Computed values

the first transition state in the aqueous cleavage of the Si-Cl bond of SiCl2(OH)-Cl by acid hydrolysis with H3O⁺, 3 further explicit waters, etchant at 1 mol/L, associative path; at this point: Si-O forms | ωB97M-V/SMD//B3LYP-D4 | Si-Cl Wiberg bond order (bond to the leaving group) 0.77 | intrinsic atomic orbital charge on the central Si 1.39 e | intrinsic atomic orbital charge on the leaving Cl -0.40 e | Si-O Wiberg bond order (forming bond) 0.22
second transition state in the aqueous cleavage of the Si-Cl bond of SiH(SiH3)2-Cl (a cluster model of silicon after a halogen's etch) by water, 3 further explicit waters, in pure water, associative path; at this point: Si-Cl breaks and H transfer | ωB97M-V/SMD//B3LYP-D4 | Si-Cl Wiberg bond order (bond to the leaving group) 0.26 | intrinsic atomic orbital charge on the central Si 0.56 e | intrinsic atomic orbital charge on the leaving Cl -0.68 e
intermediate in the aqueous cleavage of the Si-Cl bond of Si(OH)3-Cl by acid hydrolysis with H3O⁺, 3 further explicit waters, etchant at 1 mol/L, associative path; at this point: adduct | ωB97M-V/SMD//B3LYP-D4 | Si-Cl Wiberg bond order (bond to the leaving group) 0.58 | intrinsic atomic orbital charge on the central Si 1.79 e | intrinsic atomic orbital charge on the leaving Cl -0.55 e
the second transition state in the aqueous cleavage of the Si-Cl bond of Si(OSiH3)(OH)2-Cl (a cluster model of SiO2 with leftover Cl) by HF2⁻, 3 further explicit waters, etchant at 1 mol/L, associative path; at this point: Si-Cl breaks | ωB97M-V/SMD//B3LYP-D4 | Si-Cl Wiberg bond order (bond to the leaving group) 0.28 | intrinsic atomic orbital charge on the central Si 1.90 e | intrinsic atomic orbital charge on the leaving Cl -0.75 e